r2SCAN+U+rVV10 gives BiCuNi2O6 in R-3 a max. atomic moment of 1.63 μB, a magnetisation μ_0M of 0.00 T and an energy of the lowest non-ferromagnetic order relative to the ferromagnetic state of -99 meV per magnetic atom.
r2SCAN predicts that TaPtCu in Imm2 has a modulus of elasticity in shear of 93 GPa and an E of 247 GPa.
r2SCAN predicts that Sr3WCr2MnCu2 in P-3m1 has a max. atomic moment of 3.85 μB, a magnetisation μ_0M of 0.00 T and an abs(P(E_F)) of 0.00 %.
r2SCAN predicts that Rh3Ge7 in Im-3m, No. 229 has a formation energy from the elements of -0.26 eV per atom.
r2SCAN+U gives FeMoF6 in Pmn2_1, No. 31 a volume of 15.9 Å^3/atom.
r2SCAN gives HfNbMnFe3 in R3m a modulus of elasticity in shear of 99 GPa and an E of 243 GPa.
r2SCAN gives Co3SnSi in Amm2, No. 38 a volumetric mass density of 7.31 g/cc, a signed distance to the hull of all other phases (positive above) of 160 meV per atom, a cohesive energy E_c of 4.45 eV per atom and a N(E_F) of 0.46 per eV per atom.
r2SCAN+rVV10 gives ScGaSb2 in R3m a volume of 26.9 Å^3/atom.
r2SCAN gives Gd3O4 in C2/m, No. 12 a max. atomic moment of 6.86 μB, a magnetisation μ_0M of 0.00 T and an energy of the lowest non-ferromagnetic order relative to the ferromagnetic state of -11 meV per magnetic atom.
r2SCAN predicts that SrCrCoPdP3 in Pnma, No. 62 has a max. atomic moment of 2.23 μB, a magnetisation μ_0M of 0.00 T and an abs(P(E_F)) of 0.00 %.
r2SCAN gives LiAl2O4 in Fd-3m, No. 227 a max. atomic moment of 0.23 μB, a magnetisation μ_0M of 0.18 T, an abs(P(E_F)) of 100 % and an energy of the lowest non-ferromagnetic order relative to the ferromagnetic state of 12 meV per magnetic atom.
r2SCAN gives Mn2BiSb in Pmmn, No. 59 a volume of 23.0 Å^3/atom.
r2SCAN predicts that Ga6B in P1, No. 1 has a volume of 17.6 Å^3/atom.
r2SCAN gives MnNi2Al2 in I4mm, No. 107 (remark: the magnetic order is undecided) a magnetic moment of 0.82 μB per atom.
HSE06 predicts that CsCe(CO3)2 in C2/c, No. 15 has a B (HSE06) of 50 GPa, a G_HSE06 of 20 GPa and a Young's modulus calculated with HSE06 of 53 GPa.
r2SCAN predicts that the WMnB(103) surface in Fmmm, No. 69 has a surface energy σ of 2.75 J/m².
HSE06 gives B3 lithium chloride a calculated band gap E_g of 7.45 eV. Measurements on LiCl (rock-salt, Fm-3m) find a band gap of 9.5 eV (approximate).
r2SCAN predicts that Sr4CuO5 in Pmmn, No. 59 has a volumetric mass density of 5.26 g/cc, a signed distance to the hull of all other phases (positive above) of 10 meV per atom and a cohesive energy E_c of 5.10 eV per atom.
r2SCAN gives MgGa2O2 in P3m1, No. 156 a magnetic moment of 0.00 μB per atom.
r2SCAN+rVV10 predicts that titanium monohydride (TiH) in F-43m, No. 216 has a structural energy difference, rocksalt (RS) minus this structure of -23 meV per atom.
r2SCAN predicts that Ba3Sb2P4 in P2_1, No. 4 has a magnetic moment of 0.00 μB per atom.
HSE06 gives ZnGe2(NH3)2(CH3)2SeS3 in P1 a calculated band gap E_g of 3.59 eV.
r2SCAN predicts that FePd6Au in Fm-3m has a volume of 15.0 Å^3/atom.
r2SCAN+rVV10 gives Na3V2Mn2H12 in P-4, No. 81 a calculated band gap E_g of 0.00 eV.